When dirubidium trisulfide (Cmc2₁) is calculated with r2SCAN+rVV10, the maximum electromechanical coupling coefficient k_t² is 0.2 %, the maximum longitudinal piezoelectric strain coefficient is 4.4 pC/N, the largest e33 over all crystal orientations is 0.06 C/m², the max. clamped-film piezoelectric constant e31,f is 0.20 C/m², the g33,max is 87.6 mV m/N and the (e31,f²/ε)_max is 0.8 GPa.
When BaGeSi3O9 (P-6c2) is calculated with r2SCAN meta-GGA, the maximum electromechanical coupling coefficient k_t² is 0.0 %, the maximum longitudinal piezoelectric strain coefficient is 0.4 pC/N, the largest e33 over all crystal orientations is 0.06 C/m², the max. clamped-film piezoelectric constant e31,f is 0.08 C/m², the g33,max is 6.2 mV m/N and the (e31,f²/ε)_max is 0.1 GPa.
We ran r2SCAN+U, with HSE06's ε∞ on Ba1 Gd1 K1 Mo3 O12 (C2) and found that its maximum electromechanical coupling coefficient k_t² is 0.0 %, its g33,max is 12.7 mV m/N, its (e31,f²/ε)_max is 0.1 GPa and its highest piezoelectric coupling k² for thickness-shear vibration is 0.1 %.
When Cd1 Na2 O4 Si1 (I-42m) is calculated with r2SCAN meta-GGA, the maximum electromechanical coupling coefficient k_t² is 5.8 %, the maximum longitudinal piezoelectric strain coefficient is 9.4 pC/N, the largest e33 over all crystal orientations is 0.65 C/m², the max. clamped-film piezoelectric constant e31,f is 0.70 C/m², the g33,max is 157.6 mV m/N and the (e31,f²/ε)_max is 9.0 GPa.
When zinc-blende beryllium monoxide is calculated with r2SCAN meta-GGA, the maximum electromechanical coupling coefficient k_t² is 0.0 %, the maximum longitudinal piezoelectric strain coefficient is 0.1 pC/N, the largest e33 over all crystal orientations is 0.06 C/m², the max. clamped-film piezoelectric constant e31,f is 0.05 C/m², the g33,max is 2.2 mV m/N and the (e31,f²/ε)_max is 0.0 GPa.
We ran r2SCAN meta-GGA on Sr2BeSi2O7 (P-421m) and found that its maximum electromechanical coupling coefficient k_t² is 0.9 %, its maximum longitudinal piezoelectric strain coefficient is 3.0 pC/N, its largest e33 over all crystal orientations is 0.35 C/m², its max. clamped-film piezoelectric constant e31,f is 0.43 C/m², its g33,max is 43.7 mV m/N and its (e31,f²/ε)_max is 2.7 GPa.
We ran PBEsol+U on NiRhTeO6 (P42nm) and found that its maximum electromechanical coupling coefficient k_t² is 0.3 %, its maximum longitudinal piezoelectric strain coefficient is 2.1 pC/N, its largest e33 over all crystal orientations is 0.33 C/m², its max. clamped-film piezoelectric constant e31,f is 0.64 C/m², its g33,max is 12.4 mV m/N and its (e31,f²/ε)_max is 2.5 GPa.
When β-La₂WO₆ (P2₁2₁2₁) is calculated with r2SCAN meta-GGA, the maximum electromechanical coupling coefficient k_t² is 0.1 %, the maximum longitudinal piezoelectric strain coefficient is 2.2 pC/N, the largest e33 over all crystal orientations is 0.21 C/m², the max. clamped-film piezoelectric constant e31,f is 0.60 C/m², the g33,max is 7.0 mV m/N and the (e31,f²/ε)_max is 1.1 GPa.
We ran r2SCAN+U, with HSE06's ε∞ on Ba1 Fe1 K1 Na2 O18 Si4 Ti3 (P1) and found that its maximum electromechanical coupling coefficient k_t² is 1.4 %, its g33,max is 45.4 mV m/N, its (e31,f²/ε)_max is 1.7 GPa and its highest piezoelectric coupling k² for thickness-shear vibration is 2.9 %.
When Al1 In2 N3 (Cmc2₁) is calculated with r2SCAN meta-GGA, the maximum electromechanical coupling coefficient k_t² is 6.0 %, the maximum longitudinal piezoelectric strain coefficient is 7.4 pC/N, the largest e33 over all crystal orientations is 1.38 C/m², the max. clamped-film piezoelectric constant e31,f is 1.08 C/m², the g33,max is 60.7 mV m/N and the (e31,f²/ε)_max is 10.2 GPa.
When K2 O8 V3 (P4bm) is calculated with r2SCAN, with HSE06's ε∞, the maximum electromechanical coupling coefficient k_t² is 9.8 % and the g33,max is 302.3 mV m/N.
When α-manganese(II) molybdate is calculated with a symmetry test for piezoelectricity, the maximum electromechanical coupling coefficient k_t² is 0.0 %, the maximum longitudinal piezoelectric strain coefficient is 0.0 pC/N, the absolute c-axis piezoelectric strain coefficient d33 is 0.0 pC/N, the largest e33 over all crystal orientations is 0.00 C/m², the max. clamped-film piezoelectric constant e31,f is 0.00 C/m² and the g33,max is 0.0 mV m/N.
We ran r2SCAN, with HSE06's ε∞ on Fe1 La3 O6 (Cmc2₁) and found that its maximum electromechanical coupling coefficient k_t² is 0.0 %, its g33,max is 9.4 mV m/N, its (e31,f²/ε)_max is 0.7 GPa and its highest piezoelectric coupling k² for thickness-shear vibration is 0.4 %.
When Al1 Cu1 O4 Si1 (R3c) is calculated with r2SCAN meta-GGA, the maximum electromechanical coupling coefficient k_t² is 3.9 %, the maximum longitudinal piezoelectric strain coefficient is 4.9 pC/N, the largest e33 over all crystal orientations is 0.45 C/m², the max. clamped-film piezoelectric constant e31,f is 0.31 C/m², the g33,max is 116.4 mV m/N and the (e31,f²/ε)_max is 2.7 GPa.
We ran r2SCAN+U, with HSE06's ε∞ on fresnoite-type Ba₂VSi₂O₈ and found that its maximum electromechanical coupling coefficient k_t² is 6.9 %, its g33,max is 112.0 mV m/N, its (e31,f²/ε)_max is 3.0 GPa and its highest piezoelectric coupling k² for thickness-shear vibration is 13.2 %.
We ran r2SCAN+rVV10 on barium zinc fluoride (Cmc2₁) and found that its maximum electromechanical coupling coefficient k_t² is 5.8 %, its maximum longitudinal piezoelectric strain coefficient is 10.77 pC/N, its largest e33 over all crystal orientations is 0.68 C/m², its max. clamped-film piezoelectric constant e31,f is 0.61 C/m², its g33,max is 115.5 mV m/N and its (e31,f²/ε)_max is 3.3 GPa.